Simulation summary

When the (131) surface plane of Ta-Au compound Ta5Au (space group Cmmm) is calculated with PBEsol, the work function φ is 4.67 eV.
When the (20-1) surface plane of silver gold telluride (AgAuTe) (space group C2/m) is calculated with r²SCAN, the work function φ is 4.72 eV.
When the (100) surface plane of Hf-Ru-Bi compound HfRuBi (space group F-43m) is calculated with r²SCAN, the work function φ is 3.88 eV.
We ran r²SCAN on the (110) surface plane of Li-Ru-In compound LiRuIn2 (space group Fm-3m) and found that its work function φ is 4.24 eV.